crystal	symmetry	functional	result
Ca5MgZn2	I4/mcm	r²SCAN	ε2^inter(3 eV) 1.5; ε2^inter(5 eV) 3.3
Rb2HfO3	Cmcm	r²SCAN	average electron effective mass 0.45 m_e